C$_8$H$_6$BrCl$_3$O (space group No. 2) by r²SCAN+rVV10 => elastic constant C$_{44}$ 5.3 GPa, elastic constant C$_{55}$ 5.8 GPa, elastic constant C$_{66}$ 2.5 GPa, elastic constant C$_{14}$ 0.9 GPa, elastic constant C$_{15}$ -0.5 GPa, elastic constant C$_{16}$ 0.1 GPa
Ba8ZnGe2 (space group C2/m) by DFT-r2SCAN => elastic constant C$_{11}$ 25.5 GPa, elastic constant C$_{12}$ 11.4 GPa, elastic constant C$_{13}$ 9.2 GPa, elastic constant C$_{22}$ 28.4 GPa, elastic constant C$_{23}$ 10.2 GPa, elastic constant C$_{33}$ 24.1 GPa
Cs$_4$BiSbCl$_{12}$ (space group No. 141) by r²SCAN+rVV10 => elastic constant C$_{11}$ 21.1 GPa, elastic constant C$_{12}$ 11.0 GPa, elastic constant C$_{13}$ 11.0 GPa, elastic constant C$_{33}$ 24.0 GPa, elastic constant C$_{44}$ 9.5 GPa, elastic constant C$_{66}$ 10.0 GPa
Ag3O4 (space group P21/c) by DFT-r2SCAN => elastic constant C$_{46}$ -0.3 GPa